LuScTa₂O₈ (P2, #3) was studied in DFT (r2SCAN), where its electron effective mass equals 1.80 m_e.
Within SevenNet-l3i5 (machine-learned potential), ZrWCoSi₂ (I4̄m2, #119) (biaxial ε_∥ = -1.5%, (110) plane) is found to have an energy relative to the unstrained cell of 6.361 meV/atom and a mean in-plane stress, positive in tension of -4.382 GPa.
Within DFT (r2SCAN), W₃Ir (Pm3̄n, #223) (lattice parameters set to Cr₃Ir values) is found to have a density of states within about 0.2 eV of the Fermi level of 0.654 states/eV per atom.
Within WC, CsKZrF₆ (P312, #149) (remark: doubtful: it includes the strain energy of another functional's geometry) is found to have a formation energy of -3.43 eV/atom.
Within SevenNet-l3i5 (machine-learned potential), TiCuIn (P6₃/mmc, #194) (remark: without LO-TO splitting) is found to have a highest zone-center phonon of 228 cm-1.
Within PET-OMat-S (machine-learned potential), Ca4RuN4 (P-1) is found to have a volume of 15.5 Å³/atom.
Within DFT (PBEsol), InGaAl2Sb4 (Amm2) is found to have a shear modulus (Hill average) of 26.79 GPa, a Young's modulus (Hill average) of 68.21 GPa, a Poisson's ratio (Hill average) of 0.273, a Vickers hardness (empirical estimate) of 4.045 GPa, a longitudinal speed of sound in a polycrystal of 4.155 km/s and a transverse speed of sound in a polycrystal of 2.322 km/s.
Within r2SCAN-L, Al₅Sb₃Se₃ (Pmm2, #25) is found to have a volume of 28.2 Å³/atom.
Ga₂Te₃ (I4₁md, #109) (biaxial ε_∥ = -1.5%, (001) plane) was studied in DFT-LDA, where its theoretical smallest direct gap equals 0.875 eV.
1T-PdSe₂ was studied in rVV10, where its density of states within about 0.2 eV of the Fermi level equals 0.440 states/eV per atom and its mean Fermi velocity equals 5.218 10⁵ m/s.
Au₂In₂BiSb (P4̄m2, #115) was studied in DFT (PBEsol), where its lowest optical phonon at the zone centre (negative if imaginary) equals 42.43 cm⁻¹.
Zn₂AlPN₄ (I4̄, #82) was studied in AM05, where its electron effective mass equals 0.49 m_e.